First-principles data

Q: What does HISS give for NpAlGa (space group P6₃/mmc, hexagonal) (remark: doubtful: it includes the strain energy of another functional's geometry)?
A: The configurational energy relative to the ordered P6/mmm structure containing 20% unlike pairs is 7.511 meV atom⁻¹.